First-principles data

| crystal | symmetry | functional | remark | result |
|---|---|---|---|---|
| CdIn2GeN4 | I-42m, no. 121 | HSE06 + spin-orbit coupling | - | Seebeck coefficient at zero doping and T = 900 K -507 uV/K |
| Cu3PSe3S | Cm, no. 8 | HSE06 + spin-orbit coupling | - | Seebeck coefficient at zero doping and T = 600 K -36 uV/K; Seebeck coefficient at zero doping and T = 900 K -13 uV/K |
| 3R-GaSe | - | r2SCAN + spin-orbit coupling | - | Seebeck coefficient along a at zero doping and T = 900 K -677 uV/K; intrinsic Seebeck coefficient along the c axis at 900 K 396 uV/K |
| CaCu2O4 | Pmna, no. 53 | r2SCAN + spin-orbit coupling | The undoped crystal's own electrons and holes change the coefficient by 10 μV/K or more up to 10¹⁹ per cm³ at 900 K, and the second set's often at heavier doping and lower temperature too. Those values, of which some even have their sign reversed, hang on the gap, and on giving electrons and holes the same relaxation time. r2SCAN usually makes a gap too narrow. HSE06 gives these bands a gap of 2.52 eV | Seebeck coefficient at zero doping and T = 600 K -451 uV/K; Seebeck coefficient at zero doping and T = 900 K -368 uV/K |
| BaMg2Si2 | I4/mmm, no. 139 | HSE06 + spin-orbit coupling | - | Seebeck coefficient along a at zero doping and T = 300 K 2 uV/K; Seebeck coefficient along a at zero doping and T = 600 K 5 uV/K; Seebeck coefficient along a at zero doping and T = 900 K 8 uV/K; intrinsic Seebeck coefficient along the c axis at 300 K 15 uV/K; intrinsic Seebeck coefficient along the c axis at 600 K 18 uV/K; intrinsic Seebeck coefficient along the c axis at 900 K -7 uV/K |
| ordered InAs0.5P0.5 | I-42d, no. 122 | HSE06 + spin-orbit coupling | - | Seebeck coefficient at zero doping and T = 600 K -552 uV/K; Seebeck coefficient at zero doping and T = 900 K -350 uV/K |
| Ti3B4 | Immm, no. 71 | HSE06 + spin-orbit coupling | - | intrinsic Seebeck coefficient along the c axis at 300 K 4 uV/K; intrinsic Seebeck coefficient along the c axis at 600 K 5 uV/K; intrinsic Seebeck coefficient along the c axis at 900 K 6 uV/K |
| BaAg2SiSe2S2 | C2, no. 5 | r2SCAN + spin-orbit coupling | - | undoped thermopower at 600 K with ∇T along the direction of best electrical conduction -272 uV/K; undoped thermopower at 900 K with ∇T along the direction of best electrical conduction -167 uV/K; thermoelectric power of the undoped crystal along its second-best conducting axis at 600 K -201 uV/K; thermoelectric power of the undoped crystal along its second-best conducting axis at 900 K -124 uV/K; intrinsic S at T = 600 K along the principal axis with the smallest σ -182 uV/K; intrinsic S at T = 900 K along the principal axis with the smallest σ -123 uV/K |
| AuOF | R-3, no. 148 | r2SCAN + spin-orbit coupling | The holes are so heavy that they may hop rather than move in bands, which the calculation assumes | Seebeck coefficient along a at zero doping and T = 900 K -884 uV/K; intrinsic Seebeck coefficient along the c axis at 900 K -787 uV/K |
| Cu2ZnGeTe4 | I-4, no. 82 | r2SCAN + spin-orbit coupling | The undoped crystal's own electrons and holes change the coefficient by 10 μV/K or more up to 10²⁰ per cm³ at 300 K, up to 10²⁰ at 600 K and up to 10²⁰ at 900 K, and the second set's often at heavier doping and lower temperature too. Those values, of which some even have their sign reversed, hang on the overlap, and on giving electrons and holes the same relaxation time. r2SCAN can close a real gap. HSE06 gives these bands a gap of 0.37 eV | Seebeck coefficient along a at zero doping and T = 300 K -18 uV/K; Seebeck coefficient along a at zero doping and T = 600 K -24 uV/K; Seebeck coefficient along a at zero doping and T = 900 K -21 uV/K; intrinsic Seebeck coefficient along the c axis at 300 K -6 uV/K; intrinsic Seebeck coefficient along the c axis at 600 K 6 uV/K; intrinsic Seebeck coefficient along the c axis at 900 K 31 uV/K |
| AgCu2VSe4 | P-42m, no. 111 | r2SCAN + spin-orbit coupling | The undoped crystal's own electrons and holes change the coefficient by 10 μV/K or more up to 10¹⁹ per cm³ at 900 K, and the second set's often at heavier doping and lower temperature too. Those values hang on the gap, and on giving electrons and holes the same relaxation time. r2SCAN usually makes a gap too narrow. HSE06 gives these bands a gap of 1.59 eV | Seebeck coefficient along a at zero doping and T = 600 K 435 uV/K; Seebeck coefficient along a at zero doping and T = 900 K 372 uV/K; intrinsic Seebeck coefficient along the c axis at 600 K 685 uV/K; intrinsic Seebeck coefficient along the c axis at 900 K 464 uV/K |
| Sb2SeS2 | C2/m, no. 12 | HSE06 + spin-orbit coupling | - | undoped thermopower at 900 K with ∇T along the direction of best electrical conduction -280 uV/K; thermoelectric power of the undoped crystal along its second-best conducting axis at 900 K -80 uV/K; intrinsic S at T = 900 K along the principal axis with the smallest σ -460 uV/K |